DFT results

| Compound | Theory | Remark | Forward activation barrier from the adsorbed reactant [eV] |
|---|---|---|---|
| CH$_3$C(C)C(C)CH$_3$* dissociation into CH$_3$C(C)CCH$_3$* and C* on Ru(0001) | r2SCAN+rVV10//rev-vdW-DF2 | the same calculation in rev-vdW-DF2 missed its lab check | 1.28 |
| elementary step cyclo[CCCH$_2$CHCCHCH$_2$CH]* → cyclo[CCCH$_2$CHCCCH$_2$CH]* + H* on the Ir(111) surface | RPBE//rev-vdW-DF2 | - | 0.68 |